First-principles data

With r2SCAN, we obtain for an O atom (neighbours Zn at 1.90 Å (which has 3 O), In at 2.05 Å (5 O), In at 2.23 Å (6 O); 2.97 Å from the defect) at an O vacancy (charge +1; the missing O was bonded to 1 Ga and 3 Zn; nearest metals Zn at 1.8 Å, Zn at 1.9 Å, Zn at 2.6 Å, Ga at 3.0 Å and In at 3.4 Å) in amorphous InGaZnO4 (remark: not checked against measurements; a learned potential made the glass; this form is never the stable one in HSE06) an oxygen-17 isotropic hyperfine coupling (HFC) of -47.7 MHz, a ¹⁷O hyperfine coupling A<sub>xx</sub> (smallest-magnitude principal value) of -31.5 MHz, a principal value of A(¹⁷O) with the second-largest magnitude of -32.0 MHz and an oxygen-17 principal hyperfine parameter A of largest magnitude of -79.7 MHz.